Simulation summary

| compound | system | theory | widening of the opening (mean in-plane move of the nearest atoms away from the guest) [Å] | largest displacement of an atom of the sheet [Å] | net spin moment [μB] |
|---|---|---|---|---|---|
| single CO2 molecule on freestanding ML h-BN with one O-substituted nanopore (central N + 3 nearest neighbors removed, 6 edge atoms replaced) | in its well within the opening | r2SCAN+rVV10 | 0.02 | 0.06 | 0.00 |